Calculated properties

HISS run on rhombohedral Au₂InSn (R3m) finished: N(E) within ~0.2 eV of E_F = 0.318 states/eV per atom, average Fermi velocity = 12.25 10⁵ m/s
HSEsol run on Hf2Nb2Zn (I4/mmm), (110) surface, 4.7 Å film finished: N(E) within ~0.2 eV of E_F = 0.691 states/eV per atom
r²SCAN run on orthorhombic Y₄AlSe₂ (Cmcm), (110) surface, 7.6 Å film finished: N(E) within ~0.2 eV of E_F = 0.700 states/eV per atom
HSEsol run on tetragonal TiAlN (I-4m2), (100) surface, 6.2 Å film finished: N(E) within ~0.2 eV of E_F = 0.303 states/eV per atom
mBEEF run on orthorhombic Ti₄Al (Imma) finished: N(E) within ~0.2 eV of E_F = 1.134 states/eV per atom
WC run on Au2SnBi2 (P21/m) finished: N(E) within ~0.2 eV of E_F = 0.391 states/eV per atom
r²SCAN run on HfPdAu2 (Pmmn), (001) surface, 10.0 Å film finished: N(E) within ~0.2 eV of E_F = 0.508 states/eV per atom
r2SCAN+rVV10 run on monoclinic CoAg₃Cu₂ (C2/m) finished: N(E) within ~0.2 eV of E_F = 0.344 states/eV per atom, spin polarization near the Fermi level = -23.14 %, largest local magnetic moment (spin contribution) = 1.948 μ_B
PBEsol run on trigonal RhCu₂Al₃ (P-3m1) finished: N(E) within ~0.2 eV of E_F = 0.227 states/eV per atom, Hill shear modulus = 64.95 GPa, Young's modulus E in the Hill approximation = 171.4 GPa, elastic modulus C11 = 276.0 GPa, elastic modulus C12 = 119.0 GPa, elastic modulus C13 = 81.77 GPa
r²SCAN run on hexagonal La₃CrAl₃Ge₂ (P-62m), (10-10) surface, 12.4 Å film finished: N(E) within ~0.2 eV of E_F = 0.317 states/eV per atom, spin polarization near the Fermi level = 1.45 %, largest local magnetic moment (spin contribution) = 3.585 μ_B
PBEsol run on tetragonal RhAu₂Zn₃ (P4/mmm), (110) surface, 4.3 Å film (remark: doubtful) finished: N(E) within ~0.2 eV of E_F = 0.608 states/eV per atom
HISS run on Ru₃Ga₂Al, (010) surface slab, about 13 Å thick ({110} on the underlying cubic axes), with In for the outermost Ga finished: N(E) within ~0.2 eV of E_F = 0.637 states/eV per atom
HSE06 run on cubic RhCoZnAl (F-43m), (110) surface, 6.2 Å film (remark: doubtful) finished: N(E) within ~0.2 eV of E_F = 0.326 states/eV per atom, spin polarization near the Fermi level = -24.50 %
WC run on orthorhombic TiRh₅ (Cmmm), (100) surface, 7.6 Å film finished: N(E) within ~0.2 eV of E_F = 1.355 states/eV per atom
MGGAC run on tetragonal Y₃Au₂Zn (P4/mmm), (110) surface, 10.1 Å film finished: N(E) within ~0.2 eV of E_F = 0.750 states/eV per atom
HISS run on trigonal BaMgAu₂Zn₂ (P-3m1), (10-10) surface, 3.9 Å film (remark: doubtful) finished: N(E) within ~0.2 eV of E_F = 0.281 states/eV per atom